First-principles data

With r2SCAN meta-GGA, we obtain for ZrCu4Cd [F-43m] an E_form of -0.17 eV per atom.
Calculations on C3H6N8 [P-1, no. 2] (pressurized to 1 GPa) with HSE06+D3(BJ) yield a calculated direct band gap of 5.282 eV.
Calculations on Ga5NAs3Sb [Cm, no. 8] (same cell size and shape as In5NAs3Sb) with DFT (PBEsol) (remark: doubtful: a control may not isolate what it is meant to, or may not be quite as described) yield an electronic density of states near the Fermi level (within about 0.2 eV) of 0.172 states/eV per atom.
With B3PW91, we obtain for SnBi4S7 [Cm, no. 8] (uniaxial [100] strain of -4.5%) a calculated band gap Eg of 1.18 eV.
Calculations on Sr4Au4AsPBi2 [P3m1, no. 156] with SevenNet-0 (machine-learned potential) (remark: doubtful) yield an E_form of -0.79 eV per atom.
With DFT-LDA, we obtain for KLiCdS2 [C2/m, no. 12] an E_form of -1.12 eV per atom.
With r2SCAN+rVV10, we obtain for Ta8Co [I4/mmm, no. 139] (ε_biax = -1% in the (001) plane) an electronic density of states near the Fermi level (within about 0.2 eV) of 0.799 states/eV per atom, a strain energy per atom of 3.115 meV/atom and a mean in-plane normal stress in the tension-positive convention of -3.084 GPa.
With MACE-MPA-0 (machine-learned potential), we obtain for Fe5In [Cmmm, no. 65] a Hill shear modulus of 66.91 GPa, an aggregate Young's modulus Y (VRH) of 174.9 GPa, a ν_VRH of 0.307, a vL (polycrystal) of 5.413 km/s, an isotropic aggregate VS of 2.857 km/s and a ΘD (elastic) of 401.3 K.